First-principles data

formula  case  functional  result
intermediate complex in the ligand exchange Co(CH2CHCH2)(CO)3 + AlI3 → CoI(CO)3 + Al(CH2CHCH2)I2 in the gas phase  singlet, with both the old and the new bonds  ωB97X-V  Hirshfeld partial charge summed over the first reactant's atoms 0.19 e
reactant complex (RC) for the ligand-exchange reaction PtH3F3 + BH3 → PtH4F2 + BH2F in the gas phase  triplet  ωB97X-D3(BJ)  Hirshfeld partial charge summed over the first reactant's atoms -0.18 e; excess of spin-up over spin-down electrons on the first reactant's atoms 1.10